First-principles data

formula	symmetry	case	method	remark	result	lab value
Zr6C	P-31m	-	r2SCAN+SOC	-	density of electronic states g(E) within roughly 0.4 eV on either side of the Fermi level 0.898 states/eV per atom	-
Ag2InBS4	I-4	-	DFT-r2SCAN	-	density 4.819 g/cm^3; ⟨d_NN⟩ 2.165 Å; lattice parameter a 5.659 Å; lattice constant c 10.10 Å; avg. NN distance at the In site (4 neighbors) 2.484 Å	-
Yb2BiTe	R-3m	-	DFT-r2SCAN	doubtful: it relaxed to a cell whose proportions differ from the given one's by over 8%	lowest zone-center optical phonon frequency (negative if imaginary) 68.42 cm⁻¹	-
Ti3Au	Cmcm	-	DFT-HSE06	-	calculated energy band gap 0.00 eV	Ti3Au (A15, Pm-3n): band gap 0 eV (a metal, no gap)
Mo3RhPt2	P4/mmm	on the lattice of Ta3RhPt2	TM	-	density of electronic states g(E) within roughly 0.2 eV on either side of the Fermi level 0.912 states/eV per atom	-
2H-NbSe2	-	+1.5% shear strain between [1-100] and [0001]	HISS	-	density of electronic states g(E) within roughly 0.2 eV on either side of the Fermi level 0.747 states/eV per atom	-
Rb2Zn2OSe2	C2/m	-	DFT-r2SCAN	-	lattice parameter a 12.35 Å; cell length b 4.079 Å; lattice constant c 7.820 Å; density 4.693 g/cm^3; ⟨d_NN⟩ 2.369 Å; angle β between the conventional lattice vectors a and c 121.3 degrees	-
Li3SbS4	P-43m	-	DFT-HSE06	without LO-TO splitting	highest Γ-point phonon frequency 392 cm⁻¹	-
NiAu3In2	P-3m1	-	DFT-PBEsol	-	volume 17.2 Å³/atom	-
ordered MgSn0.5Ge0.5O3	R3	-	SevenNet-l3i5 (machine-learned potential)	-	lowest zone-center optical phonon frequency (negative if imaginary) 160.8 cm⁻¹	-
ordered Cd0.75Mg0.25Se0.25Te0.75	Pmm2	-	DFT-PBEsol	-	volume 32.4 Å³/atom	-
Ag2Zn2TeO6	C2/m	-	OFR2	-	average electron effective mass 0.47 m_e	-